First-principles data

| Crystal | Space group | Case | Theory | Remark | Result |
|---|---|---|---|---|---|
| amorphous HfO2 on an amorphous Al2O3 substrate | - | O atom (bonded to 1 Al at 1.80 Å and 2 Hf at 2.08 to 2.24 Å; 2.4 Å from the defect's centre; 0.8 Å into the amorphous HfO2 from the interface) at interstitial H (charge -1; 0.2 Å into the amorphous HfO2 from the interface) in a stack | HSE06 ΔSCF | atoms' shifts narrowly missed their lab check; one small model of the interface; includes a wider rearrangement of the stack | core-level O 1s binding-energy shift (relative to the same atom without the defect) -0.18 eV |
| a-In-Ga-O (cation ratio In:Ga = 2:1) | - | O atom (of a hydroxyl; neighbours In at 2.20 Å (which has 6 O), In at 2.20 Å (7 O), In at 2.48 Å (6 O); H at 0.989 Å; 0.99 Å from the defect) at interstitial H (charge +1; as a hydroxyl; nearest metals In at 2.5 Å, In at 2.6 Å, Ga at 2.6 Å, In at 3.0 Å and In at 3.3 Å) | HSE06 ΔSCF on r2SCAN geometries | a learned potential made the glass; without the cell's charged background, about 0.2 eV higher per unit of positive charge | core-level O 1s binding-energy shift (relative to its element's mean in the defect-free film) 1.33 eV |
| amorphous In-Ga-Zn oxide (In:Ga:Zn = 2:1:3) | - | O atom (neighbours Zn at 1.99 Å (which has 4 O), Zn at 2.04 Å (4 O), Zn at 2.06 Å (4 O), In at 2.21 Å (5 O); 3.72 Å from the defect) at interstitial H (charge -1; as H on metal; nearest metals Zn at 1.7 Å, Zn at 1.7 Å, Zn at 2.5 Å, Zn at 2.7 Å and In at 3.0 Å) | HSE06 ΔSCF on r2SCAN geometries | not checked against measurements; a learned potential made the glass; usually not the lowest form at this charge; includes a lasting rearrangement of the glass; without the cell's charged background, about 0.2 eV higher per unit of positive charge | core-level O 1s binding-energy shift (relative to its element's mean in the defect-free film) 0.38 eV |
| amorphous multicomponent oxide with In, Ga and Zn cations in a mole ratio of 1:3:2 | - | O atom (neighbours Ga at 1.81 Å (which has 4 O), Zn at 1.93 Å (4 O), Zn at 1.95 Å (4 O); 2.73 Å from the defect) at an O vacancy with one H 3.6 Å away (charge -1; as H on metal; the missing O was bonded to 1 Ga and 3 Zn; the metals nearest to the vacant site are Zn at 1.2 Å, Ga at 1.6 Å, Zn at 2.4 Å, Ga at 3.0 Å and Ga at 3.5 Å) | r2SCAN ΔSCF | not checked against measurements; a learned potential made the glass; metals trap two of the electrons, and in HSE06 such forms are almost never as stable as charge +1; without the cell's charged background, about 0.2 eV higher per unit of positive charge | core-level O 1s binding-energy shift (relative to its element's mean in the defect-free film) -0.73 eV |
| a-In-Zn-O (cation ratio In:Zn = 5:1) | - | O atom (of a hydroxyl; neighbours In at 2.14 Å (which has 4 O), In at 2.20 Å (5 O), In at 2.58 Å (6 O); H at 1.002 Å; 1.0 Å from the defect) at an O vacancy holding two H (charge +2; as one H on metal and a hydroxyl; the missing O was bonded to 3 In; nearest metals In at 1.9 Å, In at 2.2 Å, In at 2.7 Å, In at 3.1 Å and In at 3.3 Å) | LAK ΔSCF on r2SCAN geometries | a learned potential made the glass; without the cell's charged background, about 0.2 eV higher per unit of positive charge | core-level O 1s binding-energy shift (relative to its element's mean in the defect-free film) 1.47 eV |
| SiO2/GaN system (polar GaN orientations) | - | O atom (bonded to 1 Si at 1.61 Å and 1 Ga at 1.83 Å with an angle of 155°; 3.0 Å from the defect's centre; 1.0 Å into the amorphous SiO2 from the interface at the Ga face (0001) of GaN) at a Ga dangling bond (backed by three N) with added Cl (charge 0; 0.1 Å into the amorphous SiO2 from the interface at the Ga face (0001) of GaN) in a stack | HSE06 ΔSCF | atoms' shifts narrowly missed their lab check; one small model of the interface | core-level O 1s binding-energy shift (relative to the mean line inside the amorphous SiO2 without the defect) -1.33 eV |
| amorphous multicomponent oxide with In, Ga and Zn cations in a mole ratio of 1:4:1 | - | O atom (of a hydroxyl; neighbours Zn at 2.09 Å (which has 4 O), In at 2.13 Å (5 O), Zn at 2.22 Å (5 O); H at 1.041 Å; 1.04 Å from the defect) at interstitial H (charge -1; as a hydroxyl; nearest metals Zn at 2.4 Å, Ga at 2.5 Å, In at 2.6 Å, Zn at 2.7 Å and Zn at 2.7 Å) | HSE06 ΔSCF on r2SCAN geometries | a learned potential made the glass; it may ionize in a larger cell; metals trap two of the electrons, and in HSE06 such forms are almost never as stable as charge +1; without the cell's charged background, about 0.2 eV higher per unit of positive charge | core-level O 1s binding-energy shift (relative to its element's mean in the defect-free film) -0.32 eV |
| clean m-HfO2(-111) | - | O atom (bonded to C, and to Hf of the surface; O-C 1.17 Å, O-surface Hf 2.45 Å; one of 2 alike) of intact adsorbed dicobalt hexacarbonyl tert-butylacetylene, coverage 0.76 per nm² | HSE06 ΔSCF on r2SCAN+rVV10 geometries | not checked against measurements; at best metastable, as a reacted form is lower; less sure, as electrons probably drifted into a level that the hole pulls down | core-level O 1s binding-energy shift (relative to O bonded to C in gaseous CCTBA) -1.11 eV |
| beta-Ga2O3 | - | defect pair of a Be atom occupying a Ga lattice site and an O vacancy (BeGa–VO), charge +1, on the O site with 3 Ga at 1.84 to 1.94 Å and the Ga site with 4 O at 1.84 to 1.87 Å, atom: O with 1 Be at 1.58 Å and 3 Ga at 2.05 to 2.06 Å, 1.6 Å from the defect | PBEsol ΔSCF on r2SCAN geometries | such values missed their lab check | core-level O 1s binding-energy shift (relative to the same site in the perfect crystal) 0.00 eV; core-level O 1s binding-energy shift (relative to the mean over O's sites in the perfect crystal) 0.11 eV |
| wurtzite ZnO | P6_3mc | defect pair of a Cu atom occupying a Zn lattice site and a Ga atom occupying a Zn lattice site (CuZn–GaZn), charge 0, atom: O with 1 Ga at 1.88 Å and 3 Zn at 2.01 to 2.03 Å, 1.9 Å from the defect | PBEsol ΔSCF on r2SCAN geometries | such values missed their lab check | core-level O 1s binding-energy shift (relative to the perfect crystal) 0.57 eV |
| amorphous In-Zn oxide (In:Zn = 2:1) | - | O atom (neighbours In at 2.10 Å (which has 5 O), In at 2.14 Å (5 O), In at 2.19 Å (5 O), In at 2.21 Å (6 O); 3.18 Å from the defect) at an O vacancy holding one H (charge +1; as H on metal; the missing O was bonded to 2 In and 2 Zn; nearest metals Zn at 1.8 Å, Zn at 2.0 Å, In at 2.1 Å, In at 3.0 Å and In at 3.7 Å) | LAK ΔSCF on r2SCAN geometries | not checked against measurements; a learned potential made the glass; includes a lasting rearrangement of the glass; without the cell's charged background, about 0.2 eV higher per unit of positive charge | core-level O 1s binding-energy shift (relative to its element's mean in the defect-free film) 0.73 eV |
| SiO2/4H-SiC(1-100) stack | - | O atom (bonded to 2 Si at 1.61 to 1.62 Å with an angle of 146°; 5.2 Å from the defect's centre; 6.0 Å into the amorphous SiO2 from the other interface) at an O vacancy (charge 0; 4.6 Å into the amorphous SiO2 from the interface) in a stack | PBEsol ΔSCF on HSE06 geometries | atoms' shifts narrowly missed their lab check; one small model of the interface | core-level O 1s binding-energy shift (relative to the same atom without the defect) -0.02 eV; initial-state part of the O 1s shift (relative to the same atom without the defect) -0.01 eV; final-state (screening) part of the O 1s shift (relative to the same atom without the defect) -0.01 eV |
| a-In-Zn-O (cation ratio In:Zn = 1:5) | - | O atom (neighbours Zn at 1.88 Å (which has 4 O), Zn at 1.99 Å (5 O), Zn at 2.03 Å (5 O), Zn at 2.13 Å (5 O)), defect-free, quenched sample 4 | LAK ΔSCF on r2SCAN geometries | not checked against measurements; a learned potential made the glass | core-level O 1s binding-energy shift (relative to its element's mean in the defect-free film) -0.53 eV |
| a-In-Ga-O (cation ratio In:Ga = 3:1) | - | O atom (of a hydroxyl; neighbours In at 2.21 Å (which has 5 O), In at 2.24 Å (6 O), In at 2.25 Å (6 O); H at 0.970 Å; 0.97 Å from the defect) at an O vacancy holding two H (charge +2; as one H on metal and a hydroxyl; the missing O was bonded to 3 In and 1 Ga; nearest metals In at 2.1 Å, Ga at 2.2 Å, In at 2.2 Å, In at 2.5 Å and In at 3.4 Å) | r2SCAN ΔSCF | a learned potential made the glass; without the cell's charged background, about 0.2 eV higher per unit of positive charge | core-level O 1s binding-energy shift (relative to its element's mean in the defect-free film) 2.21 eV |
| amorphous Al2O3 on an amorphous InGaZn4O7 substrate | - | O atom (bonded to 1 H at 0.97 Å, 1 Ga at 1.88 Å, 1 Zn at 1.96 Å and 1 In at 2.30 Å; bonded to the added H; 4.2 Å into the amorphous InGaZn4O7 from the interface) at C on O's site with added H (charge +7; 2.8 Å into the amorphous InGaZn4O7 from the interface) in a stack | PBEsol ΔSCF on HSE06 geometries | atoms' shifts narrowly missed their lab check; one small model of the interface; includes a wider rearrangement of the stack; an unsure alignment; atoms move off their sites | core-level O 1s binding-energy shift (relative to the same atom without the defect) 2.92 eV; initial-state part of the O 1s shift (relative to the same atom without the defect) 2.32 eV; final-state (screening) part of the O 1s shift (relative to the same atom without the defect) 0.60 eV |
| ordered Hf0.5Zr0.5O2 | Pc | defect pair of a Sr atom occupying a Hf lattice site and an Y atom occupying a Zr lattice site (SrHf–YZr), polar orthorhombic phase, Hf and Zr in alternate (001) planes, charge -1, atom: O with 1 O at 1.49 Å, 1 Hf at 2.08 Å, 1 Y at 2.24 Å and 1 Sr at 2.64 Å, 2.2 Å from the defect | HSE06 ΔSCF on r2SCAN geometries | such values missed their lab check | core-level O 1s binding-energy shift (relative to the same site in the perfect crystal) 2.99 eV; core-level O 1s binding-energy shift (relative to the mean over O's sites in the perfect crystal) 2.75 eV |
| orthorhombic-phase (100) Hf0.5Zr0.5O2 on top of a-SiO2 | - | O atom (bonded to 1 Zr at 1.91 Å and 1 Hf at 1.95 Å with an angle of 154°; 2.2 Å from the defect's centre; 0.8 Å into the orthorhombic Hf0.5Zr0.5O2 from the interface) at an O vacancy (charge +2; 3.0 Å into the orthorhombic Hf0.5Zr0.5O2 from the interface) in a stack | r2SCAN ΔSCF on HSE06 geometries | atoms' shifts narrowly missed their lab check; one small model of the interface; the alloy is an ordered stand-in | core-level O 1s binding-energy shift (relative to the same atom without the defect) 0.39 eV |
| m-HfO2(001) on a-SiO2 | - | O atom (bonded to 1 Si at 1.60 Å and 1 Hf at 2.00 Å with an angle of 129°; 8.1 Å from the defect's centre; 0.9 Å into the amorphous SiO2 from the other interface) at interstitial H (charge -1; 4.7 Å into the amorphous SiO2 from the interface) in a stack | PBEsol ΔSCF on HSE06 geometries | atoms' shifts narrowly missed their lab check; one small model of the interface; includes this model's interface dipole | core-level O 1s binding-energy shift (relative to the mean line inside the monoclinic HfO2 without the defect) -0.09 eV; initial-state part of the O 1s shift (relative to the mean line inside the monoclinic HfO2 without the defect) -0.87 eV; final-state (screening) part of the O 1s shift (relative to the mean line inside the monoclinic HfO2 without the defect) 0.78 eV |
| clean Si(100)-p(2×2) with buckled dimers | - | O atom (in ClMoO2; bonded to Mo, and to Si of the surface; one of 2 alike) of reacted MoO2Cl2 (split into ClMoO2 (on Si) and Cl (on Si)), coverage 0.85 per nm² | r2SCAN ΔSCF on r2SCAN+rVV10 geometries | not checked against measurements; other products may be lower | core-level O 1s binding-energy shift (relative to O bonded to Mo in gaseous MoO2Cl2) -2.69 eV; initial-state part of the O 1s shift (relative to O bonded to Mo in gaseous MoO2Cl2) -0.85 eV; final-state (screening) part of the O 1s shift (relative to O bonded to Mo in gaseous MoO2Cl2) -1.84 eV |
| amorphous multicomponent oxide with In, Ga and Zn cations in a mole ratio of 5:1:3 | - | O atom (neighbours Zn at 1.92 Å (which has 4 O), In at 2.06 Å (5 O), In at 2.18 Å (5 O), In at 2.59 Å (4 O); 3.6 Å from the defect) at an O vacancy (charge 0; the missing O was bonded to 2 In, 1 Ga and 1 Zn; nearest metals In at 1.7 Å, In at 1.9 Å, Zn at 2.6 Å, Ga at 3.2 Å and Ga at 3.3 Å) | r2SCAN ΔSCF | not checked against measurements; a learned potential made the glass | core-level O 1s binding-energy shift (relative to its element's mean in the defect-free film) -0.45 eV |
| a-Ga-Zn-O (cation ratio Ga:Zn = 1:5) | - | O atom (of a hydroxyl; neighbours Zn at 2.07 Å (which has 5 O), Zn at 2.07 Å (5 O), Zn at 2.11 Å (4 O); H at 0.969 Å; 0.97 Å from the defect) at interstitial H (charge -1; as a hydroxyl; nearest metals Zn at 2.4 Å, Zn at 2.5 Å, Zn at 2.6 Å, Zn at 2.6 Å and Zn at 2.8 Å) | LAK ΔSCF on r2SCAN geometries | a learned potential made the glass; it may ionize in a larger cell; metals trap two of the electrons, and in HSE06 such forms are almost never as stable as charge +1; includes a lasting rearrangement of the glass; without the cell's charged background, about 0.2 eV higher per unit of positive charge | core-level O 1s binding-energy shift (relative to its element's mean in the defect-free film) 1.23 eV |
| surface-fluorinated rutile TiO2(110) (5.2 F_t and 5.2 F_br per nm²) | - | O atom (bonded to H and C, and to Ti of the surface; donating an H bond to F) of intact adsorbed MeOH, coverage 0.87 per nm² | PBEsol ΔSCF on r2SCAN+rVV10 geometries | not checked against measurements; one of several forms of this termination; the surface is metastable, as it has a lower form | core-level O 1s binding-energy shift (relative to O bonded to H and C in gaseous MeOH) 0.42 eV |
| a-Ga-Zn-O (cation ratio Ga:Zn = 2:1) | - | O atom (neighbours Ga at 1.79 Å (which has 4 O), Ga at 1.88 Å (4 O), Ga at 1.98 Å (3 O); 3.05 Å from the defect) at an O vacancy holding one H (charge -1; as H on metal; the missing O was bonded to 3 Ga; nearest metals Ga at 1.5 Å, Ga at 1.7 Å, Ga at 2.1 Å, Zn at 3.6 Å and Ga at 3.6 Å) | r2SCAN ΔSCF | not checked against measurements; a learned potential made the glass; metals trap two of the electrons; without the cell's charged background, about 0.2 eV higher per unit of positive charge | core-level O 1s binding-energy shift (relative to its element's mean in the defect-free film) -0.14 eV |
| (101)-oriented α-cristobalite SiO2 with a single-silanol surface concentration of 4.9 × 10¹⁴ cm⁻² | - | O atom (in C4H13N2O3Si; bonded to O and C) of the adsorbed product of the step O-SiH(NMe2)2* + O3 → O-SiH(NMe2)(NMeCH2-OOOH)* (earlier: SiH(NMe2)3 binds at O-H and loses NMe2 as HNMe2), coverage 0.61 per nm² | HSE06 ΔSCF on r2SCAN+rVV10 geometries | not checked against measurements; the product may have lower forms; less sure, as electrons probably drifted into a level that the hole pulls down | core-level O 1s binding-energy shift (relative to O bonded to O in gaseous O3) -2.68 eV |
| amorphous Ga-Zn oxide (Ga:Zn = 1:1) | - | O atom (neighbours Ga at 1.83 Å (which has 4 O), Zn at 1.94 Å (4 O), Zn at 2.01 Å (5 O); 1.5 Å from the defect) at an O vacancy (charge +2; the missing O was bonded to 4 Zn; nearest metals Zn at 1.8 Å, Zn at 2.1 Å, Zn at 2.4 Å, Zn at 2.5 Å and Ga at 3.0 Å) | r2SCAN ΔSCF | not checked against measurements; a learned potential made the glass; without the cell's charged background, about 0.2 eV higher per unit of positive charge | core-level O 1s binding-energy shift (relative to its element's mean in the defect-free film) -0.15 eV |
| bixbyite Sc2O3 | - | defect pair of a F atom occupying an O lattice site and a Sc vacancy (FO–VSc), charge -2, on the Sc site with 6 O at 2.12 Å, atom: O with 3 Sc at 1.97 to 2.08 Å, 2.4 Å from the defect | r2SCAN ΔSCF | such values missed their lab check | core-level O 1s binding-energy shift (relative to the perfect crystal) -1.20 eV; initial-state part of the O 1s shift (relative to the perfect crystal) -1.15 eV; final-state (screening) part of the O 1s shift (relative to the perfect crystal) -0.05 eV |
| clean (111) surface of aluminum | - | O atom (in CO; bonded to C) of the adsorbed product of the step Ni(CO)4 → Ni(CO)3* + CO*, coverage 0.91 per nm² | PBEsol ΔSCF on r2SCAN+rVV10 geometries | not checked against measurements; the product may have lower forms | core-level O 1s binding-energy shift (relative to O bonded to C in gaseous Ni(CO)4, after adding the adsorbate-free surface's work function) -3.69 eV |
| cubic Y2O3 | - | defect pair of a Si atom occupying an Y lattice site and an O vacancy (SiY–VO), charge +3, on the Y site with 6 O at 2.25 to 2.33 Å, atom: O with 1 Si at 1.67 Å and 3 Y at 2.37 to 2.94 Å, 1.7 Å from the defect | r2SCAN ΔSCF | such values missed their lab check | core-level O 1s binding-energy shift (relative to the perfect crystal) 1.78 eV; initial-state part of the O 1s shift (relative to the perfect crystal) 1.51 eV; final-state (screening) part of the O 1s shift (relative to the perfect crystal) 0.27 eV |
| hydroxyl-covered hexagonal La2O3(0001) bearing 10.0 OH groups per square nanometer | - | surface O atom (bonded to 2 La, and to Hf of the adsorbate; accepting an H bond from O; 0.1 Å above the adsorbate-free surface's top heavy atom) beside the adsorbed product of the step O-H* + O-Hf(C5H5)(NMe2)2* → (O)2Hf(C5H5)(NMe2)* + HNMe2 (earlier: HfCp(NMe2)3 binds at O-H and loses NMe2 as HNMe2), coverage 0.83 per nm² | HSE06 ΔSCF on r2SCAN+rVV10 geometries | its lab check passed, but had no case like this; one of several forms of this termination; the surface is metastable, as it has a lower form; the substrate's O line converged slowly; the product may have lower forms; a little less sure, as it converged slowly | core-level O 1s binding-energy shift (relative to the substrate's own line) 1.05 eV |
| clean (110) surface of tungsten | - | O atom (bonded to H, and to 3 W of the surface) of intact adsorbed OH, coverage 0.88 per nm² | r2SCAN ΔSCF on r2SCAN+rVV10 geometries | not checked against measurements | core-level O 1s binding-energy shift (relative to O bonded to 2 H in gaseous H2O, after adding the adsorbate-free surface's work function) -2.27 eV; initial-state part of the O 1s shift (relative to O bonded to 2 H in gaseous H2O, after adding the adsorbate-free surface's work function) 2.68 eV; final-state (screening) part of the O 1s shift (relative to O bonded to 2 H in gaseous H2O, after adding the adsorbate-free surface's work function) -4.95 eV |
| amorphous multicomponent oxide with In, Ga and Zn cations in a mole ratio of 2:3:1 | - | O atom (neighbours Ga at 1.84 Å (which has 4 O), Ga at 1.86 Å (4 O), Zn at 2.01 Å (5 O)), defect-free, quenched sample 3 | r2SCAN ΔSCF | not checked against measurements; a learned potential made the glass | core-level O 1s binding-energy shift (relative to its element's mean in the defect-free film) -0.03 eV |
| alpha-Al2O3 | - | defect pair of a Ga atom occupying an Al lattice site and an interstitial Cu atom (Ga_Al–Cu_i), charge +1, atom: O with 3 Al at 1.85 to 1.98 Å and 1 Ga at 1.87 Å, 1.9 Å from the defect | r2SCAN ΔSCF | such values missed their lab check | core-level O 1s binding-energy shift (relative to the perfect crystal) 0.48 eV; initial-state part of the O 1s shift (relative to the perfect crystal) 0.67 eV; final-state (screening) part of the O 1s shift (relative to the perfect crystal) -0.19 eV |